- pristine platinum (111) substrate, surface Pt atom (bonded to 9 Pt, and to N of the adsorbate; 0.1 Å above the adsorbate-free surface's top heavy atom; one of 3 alike) beside adsorbed atomic N, surface concentration Γ = 0.94 nm⁻²: r2SCAN ΔSCF on r2SCAN+rVV10 geometries Pt 4f7/2 core-level binding energy (CLBE, Fermi-level reference, aligned to one measured peak) 71.53 eV, binding energy offset of the platinum 4f7/2 photoemission peak from the substrate's own peak 0.47 eV, initial-state component of the Pt 4f7/2 binding energy shift with respect to the substrate line 0.20 eV, Pt 4f7/2 final-state shift vs. the substrate line 0.27 eV